Simulation summary

We ran PBEsol on r2SCAN geometries on the model's 20 Ta atoms bonded to six O in the amorphous Ta2O5 in a stack of TiN(001)–amorphous Ta2O5–TiN(001) junction (remark: atoms' shifts narrowly missed their lab check; one small model of the interface; the shift's zero is unsure by a few tenths of an eV) and found that its mean initial-state Ta 4f binding-energy shift (relative to the mean line 3 to 5.5 Å from the metal in the amorphous Ta2O5) is 0.11 eV, its lowest initial-state Ta 4f binding-energy shift (relative to the mean line 3 to 5.5 Å from the metal in the amorphous Ta2O5) is -0.17 eV and its highest initial-state Ta 4f binding-energy shift (relative to the mean line 3 to 5.5 Å from the metal in the amorphous Ta2O5) is 0.62 eV.